Simulation summary

Compound; Space group; Theory; Result; experiment
Sb2 Sn4 Te1; R-3m; r2SCAN+rVV10; "density 6.74 g cm⁻³; energy above the lowest-energy combination of other phases 16 meV per atom; cohesive energy 3.21 eV per atom; Fermi-level density of states 0.20 per eV per atom"; -
Al2 Pt2 Si1 Zn1; I-42d; r2SCAN; "density 8.92 g cm⁻³; energy above the lowest-energy combination of other phases 50 meV per atom; cohesive energy 4.86 eV per atom; Fermi-level density of states 0.36 per eV per atom"; -
Ba1 Ga5 Y4; Cmcm; r2SCAN+rVV10; "density 5.39 g cm⁻³; energy above the lowest-energy combination of other phases 32 meV per atom; cohesive energy 4.16 eV per atom; Fermi-level density of states 0.52 per eV per atom"; -
Al10 Si2 Sr3; C2/m; r2SCAN; "density 3.02 g cm⁻³; energy above the lowest-energy combination of other phases 32 meV per atom; cohesive energy 3.64 eV per atom; Fermi-level density of states 0.33 per eV per atom"; -
Ca3 Pd2 Rh1 Sr3; P-62m; r2SCAN; "density 4.47 g cm⁻³; energy above the lowest-energy combination of other phases 11 meV per atom; cohesive energy 3.24 eV per atom; Fermi-level density of states 0.40 per eV per atom"; -
Mn1 O6 Pb2; P4_2/mnm; r2SCAN+U; "density 8.46 g cm⁻³; energy above the lowest-energy combination of other phases 69 meV per atom"; -
Cs1 Dy1 Mg1 Se3; Cmcm; r2SCAN; "density 4.85 g cm⁻³; energy above the lowest-energy combination of other phases -1 meV per atom"; -
C4 Hf1 Ti1 W2; P-3m1; r2SCAN; "density 12.52 g cm⁻³; cohesive energy 7.77 eV per atom; Fermi-level density of states 0.05 per eV per atom"; -
In1 Ni2 Sc2; P4/mbm; r2SCAN; "density 6.33 g cm⁻³; energy above the lowest-energy combination of other phases 14 meV per atom; cohesive energy 4.48 eV per atom; Fermi-level density of states 0.53 per eV per atom"; -
Hf4 N3 P2; R-3m; r2SCAN; "density 10.97 g cm⁻³; energy above the lowest-energy combination of other phases 259 meV per atom; cohesive energy 6.57 eV per atom; Fermi-level density of states 0.51 per eV per atom"; -
In3 S8 Si1 Tl3; Cc; r2SCAN+rVV10; "density 5.02 g cm⁻³; energy above the lowest-energy combination of other phases 48 meV per atom; cohesive energy 3.65 eV per atom"; -
Pb2Lu11Y11O36; Pm; r2SCAN; "density 7.36 g cm⁻³; energy above the lowest-energy combination of other phases 79 meV per atom; cohesive energy 6.91 eV per atom"; -
Ag2 Ir4 Na1 Sc5; I4/mmm; r2SCAN; "density 9.30 g cm⁻³; energy above the lowest-energy combination of other phases 26 meV per atom; cohesive energy 5.42 eV per atom; Fermi-level density of states 0.29 per eV per atom"; -
Hf5 N8 Ti2; Cmmm; r2SCAN; "density 10.40 g cm⁻³; energy above the lowest-energy combination of other phases 40 meV per atom; cohesive energy 7.17 eV per atom; Fermi-level density of states 0.32 per eV per atom"; -
B1 Os3 P2 Zr3; P-62m; PBEsol; "density 11.70 g cm⁻³; Fermi-level density of states 0.33 per eV per atom"; -
Cs2 La6 Te9; P6_3/mcm; r2SCAN+rVV10; "density 5.26 g cm⁻³; energy above the lowest-energy combination of other phases 42 meV per atom; cohesive energy 4.68 eV per atom; Fermi-level density of states 0.36 per eV per atom"; -
CdI2-type GeS2; -; optB86b-vdW; "density 3.82 g cm⁻³; energy above the lowest-energy combination of other phases 80 meV per atom"; GeS2 (orthorhombic, Fdd2): density 2.94 g/cm³ (287 K)
Cu2 Ge1 Se4 Sr1; P3_121; r2SCAN; "density 5.20 g cm⁻³; energy above the lowest-energy combination of other phases 20 meV per atom; cohesive energy 3.75 eV per atom"; Cu2 Ge1 Se4 Sr1 (orthorhombic, Ama2): density 5.279 g/cm³ (single crystal, from X-ray cell)
HfSnO4; Pnc2; r2SCAN+rVV10; "density 8.36 g cm⁻³; cohesive energy 6.46 eV per atom"; -
KCu3WS4; P21; r2SCAN; "density 4.28 g cm⁻³; energy above the lowest-energy combination of other phases 32 meV per atom; cohesive energy 4.26 eV per atom"; -
Pd2 Ru3 Ta4; I4/mmm; r2SCAN; "density 14.37 g cm⁻³; energy above the lowest-energy combination of other phases 100 meV per atom; Fermi-level density of states 0.81 per eV per atom"; -
CsCu3Co4Mn2O12; C2/m; r2SCAN+U; "density 5.35 g cm⁻³; energy above the lowest-energy combination of other phases 18 meV per atom"; -
Zn7Mo15TcO52(PO4); P1; r2SCAN; "density 3.43 g cm⁻³; cohesive energy 5.25 eV per atom"; -
Ca2 Si1; Fm-3m; r2SCAN; "density 1.96 g cm⁻³; energy above the lowest-energy combination of other phases -43 meV per atom; cohesive energy 3.49 eV per atom"; Ca2 Si1 (PbCl2 type, Pnma): density 2.17 g/cm³